1. pyrite-type RhSe2: HSE06+D3 spin moment of Rh 0.57 μB